crystal & symmetry & functional & result \\
\hline
TiMo & Cmmm & WC & density of states within about 0.2 eV of the Fermi energy 1.174 states/eV per atom; average electron speed at the Fermi level 4.522 10⁵ m/s \\
PbRuSrBaO$_6$ & I-4, no. 82 & PBE & density of states within about 0.2 eV of the Fermi energy 0.209 states/eV per atom; spin polarization ratio near the Fermi energy 14.44 %; maximum site-projected spin moment 1.291 μ_B \\